Simulation summary

With harmonic transition-state theory on optB88-vdW//rev-vdW-DF2, we obtain for the Al(CH₃)₂Cl* → Al(CH₃)₂* + Cl* step on Al-terminated RuAl(100) at a PF₃ precoverage of 1.9 nm⁻² (1.07 nm² cell) (remark: the same calculation in rev-vdW-DF2 missed its lab check on clean surfaces' barriers; an adsorbed state may be short-lived; may be too fast, as any rise to the separated fragments isn't counted) a 200 °C forward rate constant, log10(k/s⁻¹) of 8.5, a 300 °C forward rate constant, log10(k/s⁻¹) of 9.3 and a 400 °C forward rate constant, log10(k/s⁻¹) of 9.9.
Calculations on a Ga atom (neighbours O at 1.86, 1.92, 2.11 and 2.25 Å; H at 1.53 Å; nearest metal Ga at 2.85 Å; 1.53 Å from the defect) at an O vacancy holding two H (charge 0; as two H on metals; the missing O was bonded to 2 In and 1 Ga; nearest metals Ga at 1.9 Å, Ga at 2.7 Å, In at 2.9 Å, Ga at 3.2 Å and In at 3.3 Å) in amorphous InGaO_x (In/Ga = 1/2) with LAK on r2SCAN geometries (remark: such values missed their lab check; a learned potential made the glass) yield a ⁷¹Ga quadrupolar coupling constant C_Q of -43.0 MHz and a quadrupole asymmetry parameter η of 0.51.
Calculations on an O atom (bonded to 2 In and 1 Ga; 3.54 Å from the defect) at interstitial H (charge +1; as a hydroxyl; nearest metals Ga at 2.4 Å, Ga at 2.5 Å, Ga at 2.5 Å, Ga at 2.6 Å and In at 3.2 Å) in amorphous InGaO_x (In/Ga = 1/1) with r2SCAN meta-GGA (remark: not checked against measurements; a learned potential made the glass; without the cell's charged background, about 0.2 eV higher per unit of positive charge; with the core hole its sign may differ) yield a ΔE_B(O 1s, initial state) with respect to the pristine-film O average of -0.12 eV and an initial-state O 1s core-level shift (CLS) from the same atom's binding energy in the pristine structure of 0.14 eV.
With rev-vdW-DF2, we obtain for gaseous Sc(C9H15O2)3 (C9H15O2 has SMILES CCCCC(C(C)=O)=C(C)[O-]) (from the crystal with space group P-1, 2 formula units per primitive cell, hypothetical packing copied from the Co analogue) a molecular dipole moment of 0.90 D and an average length of the Sc–O bonds of 2.093 Å.
Calculations on La on Al's site next to interstitial O in alpha-Al2O3 [R-3c] (charge +2, spin 1, about C1 symmetry, nucleus: O with 4 Al at 1.86 to 2.02 Å, 4.81 Å from the atom with the most spin) with PBEsol on HSE06 geometries yield a Fermi contact hyperfine coupling a_iso of ¹⁷O of -7.65 MHz, an electron–nuclear dipolar coupling constant T for ¹⁷O (A∥ = A_iso + 2T) of -10.0 MHz, an eQV_zz/h at the ¹⁷O nucleus of 1.20 MHz and a local spin population from Voronoi analysis of 0.122 electrons.
Calculations on Cl on O's site in amorphous In-Zn oxide (In:Zn = 1:2) with HISS (remark: a learned potential made the glass; not checked against measurements; the sites that gave a value needn't be typical; some of the neutral vacancies are shallow in r2SCAN, and may ionise in a larger cell) yield a standard deviation over sites of the Fermi level, counted upwards from the conduction band minimum, at which the ion takes two electrons and parts into a neutral O vacancy and a distant ion (charge +1) of 0.20 eV.
Calculations on the reaction HCOOH* → HCO* + OH* on Ir(211) precovered with 1.6 hfac per nm² (1.82 nm² cell, hfac: hexafluoroacetylacetonate) with r2SCAN+rVV10//rev-vdW-DF2 (remark: the same calculation in rev-vdW-DF2 missed its lab check on clean surfaces' barriers; the barrier may be too high, as the path starts above the reactants' lowest state; any barrier to entering the layer is left out) yield an E_a,app (from the gas-phase reactant) of -0.76 eV.
Calculations on As on Ge's site at the Lomer edge dislocation in Ge [Fd-3m] (Burgers vector 1/2⟨110⟩, line along ⟨110⟩, glide plane (001), core structure: 5/7 ring, one defect per 16.1 Å of line) with HSE06 on r2SCAN geometries (remark: not checked against measurements; an electronic state is unsure; the crystal between the cell's cores is strongly sheared) yield a ground-state charge of the core-segregated defect, Fermi level 12% of the gap above the valence band edge of 1 e and a lowest-formation-energy charge state in the bulk crystal, E_F − E_V = 12% of E_g of 1 e.
With DD-RSH-CAM, we obtain for the Rh_Y defect in yttrium aluminum nitride (YAl₃N₄) [Cm, #8] (an ordered alloy) an E_ZPL (electron capture, initial charge +1) of 2.30 eV, a d_FC (electron capture, initial charge state +1) of 0.80 eV, an average phonon energy for electron capture in charge state +1 of 80 meV, a lower bound to the Huang-Rhys S factor for electron capture at a centre in charge state +1 of 10.0, a classical barrier for nonradiative electron capture in the +1 charge state of 0.71 eV and a PL band maximum ħω_max for radiative capture of a CBM electron in charge state +1 of 1.50 eV.
Calculations on the surface reaction N₂H₄(ads) → 2 NH₂(ads) on Rh(111) with 1.9 preadsorbed Cp ligands per nm² (1.57 nm² cell) with rev-vdW-DF2 (remark: not checked against measurements) yield a ΔE_rxn (species adsorbed separately) of -1.32 eV.
Calculations on the aqueous cleavage of the Si-Si bond of Si(NH2)3-SiH3 (a cluster model of silicon-rich nitride) by HF2⁻ (3 further explicit waters, etchant at 1 mol/L, associative path) with ωB97M-V/SMD//B3LYP-D4 (remark: this method missed its lab check; probably overstates the barrier, as another protonated group would leave first; a lower path may exist) yield a Δ‡G at 25 °C (greatest increase from the reactants or any preceding local minimum) of 62.1 kJ/mol, a common logarithm of the transition-state theory (TST) rate per bond per second in 1 molar etchant at 25 °C of 1.9 and a log10 of the bimolecular Eyring rate constant per bond (L mol⁻¹ s⁻¹, 25 °C, dilute limit) of 5.9.
With r2SCAN+rVV10//rev-vdW-DF2, we obtain for the elementary step CH₃NC(CH₃)O* + O* → CH₃C(O)NCH₂* + OH* on Ni(111) (remark: not checked against measurements) a ΔE_rxn (species adsorbed separately) of -0.03 eV.
With r2SCAN+rVV10//rev-vdW-DF2, we obtain for the reaction RhCl(CO)2* → Rh(CO)2* + Cl* on Al/Rh-terminated RhAl(110) precovered with 3.0 CH3CH(CH2)CH3 per nm² (1.01 nm² cell) (remark: the same calculation in rev-vdW-DF2 missed its lab check on clean surfaces' barriers; the clean surface's value is doubtful) an E_TS(covered) − E_TS(clean), both relative to the gas phase of 0.14 eV.
With r2SCAN+rVV10 with HSE06 band edges, we obtain for Cr on Sb's site in stibnite Sb2S3 [Pnma] (on the 4c site with 5 S neighbours at a mean 2.70 Å) (remark: less sure for a partly filled d or f shell; this method missed its lab check) a (0/−) defect level above the top of the valence band of 1.38 eV and a (0/−) defect level below the bottom of the conduction band of 0.45 eV.
Calculations on scission of surface-bound Al(CH₃)₃ into surface-bound Al(CH₃)₂ and CH₃ on Pt(111) with rev-vdW-DF2 (remark: this method missed its lab check; a reactant or product has no intact minimum; further bonds break past the saddle) yield an E_a,app (from the gas-phase reactant) of -2.68 eV.
Calculations on the N_O defect in magnesium zinc oxide (MgZnO₂) [Pmc2₁, #26] (an ordered alloy, on the 2a site with 2 Mg + 2 Zn neighbours at a mean 1.98 Å) with DD-RSH-CAM (remark: this method missed its lab check on levels) yield a ZPL for capture of a valence-band hole (initial charge state -1) of 3.88 eV, a Franck–Condon shift for hole capture at charge -1 of 0.93 eV, an average vibrational quantum for hole capture by a center of charge -1 of 62 meV, a Huang–Rhys factor (lower bound) for hole capture in the -1 charge state of 14.9, a classical barrier ΔE_b for non-radiative hole capture in the -1 charge state of 2.36 eV and an emission peak energy for radiative hole capture in charge state -1 of 2.95 eV.
With HSE06 on r2SCAN geometries, we obtain for an O atom (bonded to 2 Ga and 1 Zn; 2.02 Å from the defect) at an O vacancy holding two H (charge +2; as one H on metal and a hydroxyl; the missing O was bonded to 2 Ga and 1 Zn; nearest metals Ga at 1.9 Å, Ga at 1.9 Å, Ga at 3.5 Å, Zn at 3.8 Å and Ga at 3.8 Å) in amorphous GaZnO_x (Ga/Zn = 1/1) (remark: such values missed their lab check; a learned potential made the glass; includes a lasting rearrangement of the glass) an electric quadrupole coupling constant C_Q of the O-17 nucleus of 3.93 MHz.
With ωB97M-V//ωB97X-D3(BJ), we obtain for the gas-phase protolysis MoCp2Cl2 + HI → MoCpCl2I + CpH (remark: this method missed its lab check on activation energies) a singlet TS enthalpy at 298 K with respect to the isolated reactants (step 2 of 2) of 138.1 kJ/mol.
With r2SCAN+rVV10, we obtain for the short-circuited Re/wz-Zn₀.₆₇Mg₀.₃₃O/Re heterostructure with all layers (0001)-oriented (8 cation planes thick, ordered alloy with zigzag chains of the rarer cation, hcp Re strained to fit the film, single domain, at the interface that the polarization points away from) (remark: not checked against measurements; an interface reacted) a Mg(film)–Re(electrode) contacts per unit interface area of 11.0 per nm², a smallest interatomic separation between film-side Mg and electrode-side Re of 3.01 Å and a ⟨d⟩ of Mg(film)–Re(electrode) contacts of 3.07 Å.
Calculations on a C atom (bonded to 3 H and Ga, and to W of the surface; one of 2 alike) of intact adsorbed GaMe3 on clean W(110) (coverage 0.88 per nm²) with RPBE ΔSCF on r2SCAN+rVV10 geometries (remark: its lab check passed, but had no case like this; at best metastable, as a reacted form is lower) yield a C 1s core-level binding energy (CLBE, Fermi-level reference, aligned to one measured peak) of 283.46 eV.
With rev-vdW-DF2//r2SCAN+rVV10, we obtain for GaMe3 adsorbed on GaN(0001), with three Cl for every four top Ga atoms (coverage 0.95 per nm², reacted: split into GaC2H6Cl (with Cl from the surface, unbound) and CH3 (on Ga), 1 Ga-C bond opened) (remark: not checked against measurements; the slab has an unscreened polarization field; other products may be lower) a reactive chemisorption energy, gas-phase reference (negative = exothermic) of -0.80 eV.
Calculations on the etch step HF(g) → F (on 1 Ge) + H (on 1 O) (HF splitting its H-F bond, starting over Ge and O) on bare rutile GeO2(110) (1.07 nm² cell) with rev-vdW-DF2//r2SCAN+rVV10 (remark: not checked against measurements; sensitive to the slab's thickness) yield an energy change on forming the product from the separated reactants of -1.65 eV.
With transition-state theory on r2SCAN+rVV10, we obtain for a single Sn adatom at a type-A step edge (square microfacet) of Ag(111) (remark: this method missed its lab check on barriers; only a scale, as the barrier is under 3 kT) a per-path rate constant for adatom hopping on the terrace at 25 °C of 1.3e+11 s⁻¹, a per-path rate constant for adatom hopping on the terrace at 100 °C of 2.2e+11 s⁻¹, a per-path rate constant for adatom hopping on the terrace at 250 °C of 3.7e+11 s⁻¹ and a per-path rate constant for adatom hopping on the terrace at 400 °C of 5e+11 s⁻¹.
Calculations on the reaction O-InMe2* + H → O-InMe* + CH4 (ligand's removal by a hydrogen atom; following O-H* + InMe3 → O-InMe2* + CH4; the grafted In is bonded to one O and one OH of the surface) on (101) face of α-cristobalite (SiO₂) bearing 4.9 single silanols (≡Si–OH) per square nanometre (1.63 nm² cell) with HSE06-D3(BJ)//r2SCAN+rVV10 (remark: not checked against measurements; a lower path may exist) yield a relative energy of the TS (separated reactants = 0) of -0.15 eV, an E(TS) − E(adsorbed products) of 1.81 eV and an effective barrier with desorption included (largest climb from any state to a later one along the reaction path) of 0.18 eV.